Calculated properties

formula  symmetry  system  theory  result
AsP3  Pm  at 300 K  r2SCAN+rVV10  lattice thermal conductivity 10 W/(m K); isotopically pure lattice thermal conductivity 10 W/(m K); lattice thermal conductivity in 100 nm grains 8.0 W/(m K); lattice thermal diffusivity 4.9 mm²/s; isochoric heat capacity 2.07 MJ/(m³ K); heat capacity weighted anharmonic linewidth percent of frequency 1.2
Fe5B3  I4/mcm  -  r²SCAN  rms displacement along one axis at 0 K (Fe) 0.037 Å; rms displacement along one axis at 0 K (B) 0.057 Å